First-principles data

At the HSE06 (relaxed in HSE06) + transition-state theory with r2SCAN prefactors level, interstitial H in loosely packed, low-density amorphous InGaZnO4 (5.24 g/cm³) (168-atom sample no. 1) (remark: a learned potential made the glass; the activation energy is too high, to judge by measurements) shows a base-10 logarithm of the defect diffusivity in cm²/s at 100 °C in the +1 charge state of -16.6, a base-10 logarithm of the defect diffusivity in cm²/s at 200 °C in the +1 charge state of -13.4, a base-10 logarithm of the defect diffusivity in cm²/s at 300 °C in the +1 charge state of -11.4 and a base-10 logarithm of the defect diffusivity in cm²/s at 400 °C in the +1 charge state of -9.9. According to HSE06 + transition-state theory with r2SCAN prefactors, amorphous indium hafnium oxide (In:Hf = 5:1 in atomic ratio) with interstitial hydrogen (155-atom sample no. 6) (remark: a learned potential made the glass; the activation energy is too high, to judge by measurements on In-Ga-Zn oxides) has a base-10 logarithm of the defect diffusivity in cm²/s at 100 °C in the +1 charge state of -22.1, a base-10 logarithm of the defect diffusivity in cm²/s at 200 °C in the +1 charge state of -17.4, a base-10 logarithm of the defect diffusivity in cm²/s at 300 °C in the +1 charge state of -14.4 and a base-10 logarithm of the defect diffusivity in cm²/s at 400 °C in the +1 charge state of -12.2. According to HSE06 + transition-state theory with r2SCAN prefactors, amorphous gallium zinc oxide (Ga:Zn = 1:5 in atomic ratio) with interstitial hydrogen (150-atom sample no. 6) (remark: a learned potential made the glass; the activation energy is too high, to judge by measurements) has a base-10 logarithm of the defect diffusivity in cm²/s at 100 °C in the +1 charge state of -19.9. According to HSE06 (relaxed in HSE06) + transition-state theory with r2SCAN prefactors, vacant O site in amorphous In–Ga–Zn oxide (In:Ga:Zn = 3:1:1) (168-atom sample no. 6) (remark: a learned potential made the glass; not checked against measurements) has a base-10 logarithm of the defect diffusivity in cm²/s at 100 °C in the +2 charge state of -22.7 and a base-10 logarithm of the defect diffusivity in cm²/s at 200 °C in the +2 charge state of -17.8. According to HSE06 + transition-state theory with r2SCAN prefactors, an O vacancy in amorphous Ga-Zn oxide (Ga:Zn = 5:1) (mean over samples) (remark: a learned potential made the glass; not checked against measurements) has a base-10 logarithm of the defect diffusivity in cm²/s at 100 °C in the +2 charge state of -23.6 and a base-10 logarithm of the defect diffusivity in cm²/s at 200 °C in the +2 charge state of -18.9. At the r2SCAN + transition-state theory level, amorphous indium gallium oxide (In:Ga = 1:1 in atomic ratio) with interstitial hydrogen (180-atom sample no. 8) (remark: a learned potential made the glass; the activation energy is too high, to judge by measurements) shows a base-10 logarithm of the defect diffusivity in cm²/s at 100 °C in the +1 charge state of -20.0. At the r2SCAN + transition-state theory level, interstitial H in a non-crystalline In-W-Zn mixed oxide (In:W:Zn = 3:1:2 by moles of metal) (155-atom sample no. 5) (remark: a learned potential made the glass; the activation energy is too high, to judge by measurements on In-Ga-Zn oxides) shows a trap-limited defect diffusivity at 100 °C as log10(D in cm²/s), E_F at the CBM, trapping in charge state -1 of -21.8, a trap-limited defect diffusivity at 200 °C as log10(D in cm²/s), E_F at the CBM, trapping in charge state -1 of -17.4, a trap-limited defect diffusivity at 300 °C as log10(D in cm²/s), E_F at the CBM, trapping in charge state -1 of -14.6 and a trap-limited defect diffusivity at 400 °C as log10(D in cm²/s), E_F at the CBM, trapping in charge state -1 of -12.6. At the r2SCAN + transition-state theory level, interstitial H in amorphous In-Ga oxide (In:Ga = 1:2) (180-atom sample no. 1) (remark: a learned potential made the glass; the activation energy is too high, to judge by measurements) shows a base-10 logarithm of the defect diffusivity in cm²/s at 100 °C in the +1 charge state of -19.3, a base-10 logarithm of the defect diffusivity in cm²/s at 200 °C in the +1 charge state of -15.5, a base-10 logarithm of the defect diffusivity in cm²/s at 300 °C in the +1 charge state of -13.1 and a base-10 logarithm of the defect diffusivity in cm²/s at 400 °C in the +1 charge state of -11.3. According to HISS + transition-state theory with r2SCAN prefactors, a-Ga2O3:H_i (180-atom sample no. 3) (remark: a learned potential made the glass; the activation energy is too high, to judge by measurements) has a base-10 logarithm of the defect diffusivity in cm²/s at 100 °C in the +1 charge state of -16.6, a base-10 logarithm of the defect diffusivity in cm²/s at 200 °C in the +1 charge state of -13.5, a base-10 logarithm of the defect diffusivity in cm²/s at 300 °C in the +1 charge state of -11.5 and a base-10 logarithm of the defect diffusivity in cm²/s at 400 °C in the +1 charge state of -10.1. According to r2SCAN + transition-state theory, amorphous indium gallium oxide (In:Ga = 1:5 in atomic ratio) with interstitial hydrogen (180-atom sample no. 4) (remark: a learned potential made the glass; the activation energy is too high, to judge by measurements) has a trap-limited defect diffusivity at 100 °C as log10(D in cm²/s), E_F at the CBM, trapping in charge state -1 of -18.2, a trap-limited defect diffusivity at 200 °C as log10(D in cm²/s), E_F at the CBM, trapping in charge state -1 of -14.6 and a trap-limited defect diffusivity at 300 °C as log10(D in cm²/s), E_F at the CBM, trapping in charge state -1 of -12.3. At the r2SCAN + transition-state theory level, amorphous indium tungsten oxide (In:W = 5:1 in atomic ratio) with interstitial hydrogen (mean over samples) (remark: a learned potential made the glass; the activation energy is too high, to judge by measurements on In-Ga-Zn oxides) shows a trap-limited defect diffusivity at 100 °C as log10(D in cm²/s), E_F at the CBM, trapping in charge state -1 of -18.5, a trap-limited defect diffusivity at 200 °C as log10(D in cm²/s), E_F at the CBM, trapping in charge state -1 of -14.9, a trap-limited defect diffusivity at 300 °C as log10(D in cm²/s), E_F at the CBM, trapping in charge state -1 of -12.5 and a trap-limited defect diffusivity at 400 °C as log10(D in cm²/s), E_F at the CBM, trapping in charge state -1 of -10.9. At the DD-PBE0 + transition-state theory with r2SCAN prefactors level, oxygen vacancy (V_O) in a-In2O3 (180-atom sample no. 6) (remark: a learned potential made the glass; not checked against measurements; corrected for the glass's own relaxation) shows a base-10 logarithm of the defect diffusivity in cm²/s at 100 °C in the +2 charge state of -16.9. At the HSE06 (relaxed in HSE06) + transition-state theory with r2SCAN prefactors level, interstitial H in a non-crystalline In-Al-Zn mixed oxide (In:Al:Zn = 3:1:2 by moles of metal) (154-atom sample no. 2) (remark: a learned potential made the glass; the activation energy is too high, to judge by measurements on In-Ga-Zn oxides) shows a base-10 logarithm of the defect diffusivity in cm²/s at 100 °C in the +1 charge state of -19.2, a base-10 logarithm of the defect diffusivity in cm²/s at 200 °C in the +1 charge state of -15.3, a base-10 logarithm of the defect diffusivity in cm²/s at 300 °C in the +1 charge state of -12.8 and a base-10 logarithm of the defect diffusivity in cm²/s at 400 °C in the +1 charge state of -11.1. At the HSE06 + transition-state theory with r2SCAN prefactors level, interstitial H in a non-crystalline In-Sn-Zn mixed oxide (In:Sn:Zn = 1:1:1 by moles of metal) (150-atom sample no. 1) (remark: a learned potential made the glass; the activation energy is too high, to judge by measurements on In-Ga-Zn oxides) shows a base-10 logarithm of the defect diffusivity in cm²/s at 100 °C in the +1 charge state of -21.6, a base-10 logarithm of the defect diffusivity in cm²/s at 200 °C in the +1 charge state of -17.3, a base-10 logarithm of the defect diffusivity in cm²/s at 300 °C in the +1 charge state of -14.6 and a base-10 logarithm of the defect diffusivity in cm²/s at 400 °C in the +1 charge state of -12.7. At the r2SCAN + transition-state theory level, interstitial H in a non-crystalline In-Sn-Zn mixed oxide (In:Sn:Zn = 3:1:2 by moles of metal) (145-atom sample no. 6) (remark: a learned potential made the glass; the activation energy is too high, to judge by measurements on In-Ga-Zn oxides) shows a base-10 logarithm of the defect diffusivity in cm²/s at 100 °C in the +1 charge state of -16.5, a base-10 logarithm of the defect diffusivity in cm²/s at 200 °C in the +1 charge state of -13.3, a base-10 logarithm of the defect diffusivity in cm²/s at 300 °C in the +1 charge state of -11.2 and a base-10 logarithm of the defect diffusivity in cm²/s at 400 °C in the +1 charge state of -9.8. According to r2SCAN + transition-state theory, interstitial H in amorphous In-Ga-Zn oxide (In:Ga:Zn = 1:1:4) (156-atom sample no. 5) (remark: a learned potential made the glass; the activation energy is too high, to judge by measurements) has a base-10 logarithm of the defect diffusivity in cm²/s at 100 °C in the +1 charge state of -16.5, a base-10 logarithm of the defect diffusivity in cm²/s at 200 °C in the +1 charge state of -13.2, a base-10 logarithm of the defect diffusivity in cm²/s at 300 °C in the +1 charge state of -11.0 and a base-10 logarithm of the defect diffusivity in cm²/s at 400 °C in the +1 charge state of -9.6. At the HISS + transition-state theory with r2SCAN prefactors level, interstitial H in a non-crystalline In-Ga-Zn mixed oxide (In:Ga:Zn = 1:3:2 by moles of metal) (168-atom sample no. 3) (remark: a learned potential made the glass; the activation energy is too high, to judge by measurements) shows a base-10 logarithm of the defect diffusivity in cm²/s at 100 °C in the +1 charge state of -24.1, a base-10 logarithm of the defect diffusivity in cm²/s at 200 °C in the +1 charge state of -19.4, a base-10 logarithm of the defect diffusivity in cm²/s at 300 °C in the +1 charge state of -16.4 and a base-10 logarithm of the defect diffusivity in cm²/s at 400 °C in the +1 charge state of -14.2.